Computed values

Task: estimate the rev-vdW-DF2 result for the transition state for diffusion of H into the Si-terminated Mo3Si(110) surface (1.5 H atoms/nm², between its most stable site up to 2.15 Å deep and that 2.15 to 4.3 Å deep).
Answer: vibrational frequency of H in the fixed host (lower of two modes across the path) 1361 cm⁻¹ and vibrational frequency of H in the fixed host (higher of two modes across the path) 1764 cm⁻¹

Q: What does rev-vdW-DF2 give for an adsorbed H atom on the Rh(111) surface (1.8 hydrogen atoms per square nanometre, energetically most favourable site)?
A: The vibrational frequency of H in the fixed host (lowest of three modes) is 731 cm⁻¹, the vibrational frequency of H in the fixed host (middle of three modes) is 740 cm⁻¹ and the vibrational frequency of H in the fixed host (highest of three modes) is 1074 cm⁻¹.

Task: estimate the rev-vdW-DF2 result for atomic H on the Si-terminated NiSi2(111) surface (the most weakly bound atom of an adsorbed layer of 9.8 H atoms/nm² (5 per cell), with the others left on the surface, most stable site).
Answer: vibrational frequency of H in the fixed host (lowest of three modes) 476 cm⁻¹, vibrational frequency of H in the fixed host (middle of three modes) 654 cm⁻¹ and vibrational frequency of H in the fixed host (highest of three modes) 1744 cm⁻¹

Q: What does r2SCAN give for an excess hydrogen atom in a-W₂N (most stable site in one supercell, with W atoms at 1.94, 1.96 and 1.98 Å) (remark: a learned potential made the glass)?
A: The vibrational frequency of H in the fixed host (lowest of three modes) is 857 cm⁻¹, the vibrational frequency of H in the fixed host (middle of three modes) is 1068 cm⁻¹ and the vibrational frequency of H in the fixed host (highest of three modes) is 1220 cm⁻¹.

Q: What does r2SCAN give for an extra H atom in amorphous Ti35Si22N43 (in one cell, at the most stable site, with nearby atoms Ti 1.82, Ti 1.90, Ti 2.07 Å away) (remark: a learned potential made the glass)?
A: The vibrational frequency of H in the fixed host (lowest of three modes) is 773 cm⁻¹, the vibrational frequency of H in the fixed host (middle of three modes) is 1112 cm⁻¹ and the vibrational frequency of H in the fixed host (highest of three modes) is 1584 cm⁻¹.

Q: What does rev-vdW-DF2 give for the transition state for diffusion of H into the ferromagnetic Co(0001) surface (2.1 H/nm², most stable subsurface site at depth ≤ 2.15 Å ↔ most stable site at depth 2.15–4.3 Å)?
A: The vibrational frequency of H in the fixed host (lower of two modes across the path) is 1763 cm⁻¹ and the vibrational frequency of H in the fixed host (higher of two modes across the path) is 1770 cm⁻¹.

Q: What does rev-vdW-DF2 give for atomic H on the stepped Mo(321) surface (1.8 H atoms/nm², most stable site)?
A: The vibrational frequency of H in the fixed host (lowest of three modes) is 358 cm⁻¹, the vibrational frequency of H in the fixed host (middle of three modes) is 1166 cm⁻¹ and the vibrational frequency of H in the fixed host (highest of three modes) is 1256 cm⁻¹.

Q: What does r2SCAN give for an excess hydrogen atom in a-Ta₂N (most stable site in one supercell, with Ta atoms at 1.98, 2.00 and 2.00 Å) (remark: a learned potential made the glass)?
A: The vibrational frequency of H in the fixed host (lowest of three modes) is 965 cm⁻¹, the vibrational frequency of H in the fixed host (middle of three modes) is 1203 cm⁻¹ and the vibrational frequency of H in the fixed host (highest of three modes) is 1226 cm⁻¹.

Task: estimate the r2SCAN result for an excess hydrogen atom in a-Ta₅₀N₃₂O₁₈ (most stable site in one supercell, with Ta atoms at 2.00, 2.03 and 2.03 Å) (remark: a learned potential made the glass).
Answer: vibrational frequency of H in the fixed host (lowest of three modes) 830 cm⁻¹, vibrational frequency of H in the fixed host (middle of three modes) 1216 cm⁻¹ and vibrational frequency of H in the fixed host (highest of three modes) 1390 cm⁻¹

Task: estimate the rev-vdW-DF2 result for the transition state for diffusion of H into the stepped Ir(211) surface (most weakly bound H adatom at a coverage of 9.6 atoms/nm² (7 per cell), the rest remaining adsorbed, between its most stable surface site and its most stable subsurface site within 2.15 Å of the surface).
Answer: vibrational frequency of H in the fixed host (lower of two modes across the path) 1564 cm⁻¹ and vibrational frequency of H in the fixed host (higher of two modes across the path) 1657 cm⁻¹

Q: What does r2SCAN give for an excess hydrogen atom in a-Ti₆₀Ni₄₀ (in one cell, at the highest saddle of the easiest endless path, with nearby atoms Ni 1.62, Ti 1.91, Ti 1.95, Ti 2.05 Å away) (remark: a learned potential made the glass; no mode is imaginary here, as the unstable one also moves the host)?
A: The vibrational frequency of H in the fixed host (lowest of three modes) is 238 cm⁻¹, the vibrational frequency of H in the fixed host (middle of three modes) is 1274 cm⁻¹ and the vibrational frequency of H in the fixed host (highest of three modes) is 1401 cm⁻¹.

Q: What does r2SCAN give for an excess hydrogen atom in a-WSi₂ (in one cell, at the most stable site, with nearby atoms W 1.74, Si 2.11, Si 2.39 Å away) (remark: a learned potential made the glass)?
A: The vibrational frequency of H in the fixed host (lowest of three modes) is 566 cm⁻¹, the vibrational frequency of H in the fixed host (middle of three modes) is 655 cm⁻¹ and the vibrational frequency of H in the fixed host (highest of three modes) is 1804 cm⁻¹.